| crystal | symmetry | method | formation energy [eV per atom] |
|---|---|---|---|
| Zn₅MgO₆ | P3̄m1 | vdW-DF | -1.77 |